First-principles data

SnF4(001), reaction Sn* + 4 F* + 3 Hdmae(g) → Sn vacancy + SnF(dmae)3(g) + 3 HF(g) (dmae = 2-dimethylaminoethoxide) at a top Sn atom (originally bonded to 6 F), 1.65 nm² cell | HSE06-D3(BJ)//r2SCAN+rVV10 (remark: r2SCAN+rVV10 missed its lab check on which materials etch) | overall reaction energy per atom removed: 3.39 eV
GaF3(01-12) at its fivefold site, reaction Ga* + 3 F* + pyridine(g) → Ga vacancy + GaF3(py)(g) (py = pyridine) at a top Ga atom (originally bonded to 5 F), 2.01 nm² cell | RPBE//r2SCAN+rVV10 (remark: not checked against measurements) | overall reaction energy per atom removed: 0.95 eV
β-ZrF4(100) slab with one ZrF4 unit added, reaction Zr* + 4 F* + 3 HCOOH(g) → ZrF(HCOO)3(g) + 3 HF(g) at the added Zr atom (originally bonded to 6 F), periodic surface cell, 1.54 nm² in area | HSE06-D3(BJ)//r2SCAN+rVV10 (remark: r2SCAN+rVV10 missed its lab check on which materials etch) | overall reaction energy per atom removed: 2.24 eV